At the r2SCAN+rVV10 level, a free-standing (111) film of 4 cation layers cut from monoclinic (P21/c) Hf0.5Zr0.5O2 (Hf and Zr in alternate planes, bare) (remark: not checked against measurements) shows an ECoN in cation layer 1 from the surface (mean of both sides) of 5.55 and an ECoN in cation layer 2 from the surface (mean of both sides) of 6.7.

At the r2SCAN+rVV10 level, an unsupported (-101) nanosheet comprising 8 cationic layers of m-ZrO2 (P21/c) (NH3 adsorbed on both faces, 3 per 35 Å² on each) (remark: not checked against measurements; some molecules are loosely bound and turn easily; sensitive to the arrangement of H) shows an ECN of cation layer 1 from the higher-vacuum-level face of 6.2, an ECN of cation layer 2 from the higher-vacuum-level face of 6.8, an ECN of cation layer 3 from the higher-vacuum-level face of 6.7, an ECN of cation layer 4 from the higher-vacuum-level face of 6.7, an ECN of cation layer 5 from the higher-vacuum-level face of 6.7 and an ECN of cation layer 6 from the higher-vacuum-level face of 6.7.

At the r2SCAN+rVV10 level, a free-standing (110) film of 8 cation layers cut from tetragonal (P42/nmc) HfO2 (indexed on a 3.6 × 3.6 × 5.2 Å cell, with 2 H2O taken up on each face per 26 Å² cell) (remark: not checked against measurements; it may have no barrier to the lower form; only metastable) shows an ECoN in cation layer 1 from the surface (mean of both sides) of 7.7, an ECoN in cation layer 2 from the surface (mean of both sides) of 6.3, an ECoN in cation layer 3 from the surface (mean of both sides) of 6.9 and an ECoN in cation layer 4 from the surface (mean of both sides) of 6.75.